First-principles data

We ran ωB97M-V//r2SCAN+rVV10 on the reaction Al(HCOO)3* → Al vacancy + Al(HCOO)3(g) at a top Al atom (originally bonded to 5 F) on α-AlF3(01-12) at its fivefold site (1.92 nm² cell) (remark: not checked against measurements; a state may be metastable) and found that its etch product desorption energy is 5.02 eV.
When the reaction Al(acac)* + 2 F* → Al vacancy + AlF2(acac)(g) at a top Al atom (originally bonded to 3 F and 3 O) on fluorinated α-Al2O3(0001) with 10.2 F/nm² (on a reconstructed surface, cell area 1.37 nm²) is calculated with HSE06-D3(BJ)//r2SCAN+rVV10 (remark: not checked against measurements; the starting site has a lower form; the surface has many rebuilt forms, and lower ones may exist), the etch product desorption energy is 5.05 eV.
We ran HSE06-D3(BJ)//r2SCAN+rVV10 on the reaction Hf(HCOO)* + 3 Cl* → Hf vacancy + HfCl3(HCOO)(g) at a top Hf atom (originally bonded to 4 O and 3 Cl) on chlorinated m-HfO2(-111) with 9.2 Cl/nm² (1.31 nm² surface cell) (remark: not checked against measurements; a state may be metastable; includes the strain of a crowded layer; may include a rearrangement of the surface) and found that its etch product desorption energy is 2.54 eV.
We ran ωB97M-V//r2SCAN+rVV10 on the reaction Hf(hfac)4* → Hf vacancy + Hf(hfac)4(g) at a top Hf atom (originally bonded to 6 F) on HfF4 in the amorphous phase (1.39 nm² surface cell) (remark: not checked against measurements; a state may be metastable; crowded by its periodic images; one site of one small amorphous model) and found that its etch product desorption energy is 2.10 eV.
We ran rev-vdW-DF2//r2SCAN+rVV10 on the reaction Zr* + 4 F* → ZrF4(g) at the added Zr atom (originally bonded to 6 F) on β-ZrF4(100) with one additional formula unit of ZrF4 (1.54 nm² surface cell) (remark: not checked against measurements) and found that its etch product desorption energy is 1.34 eV.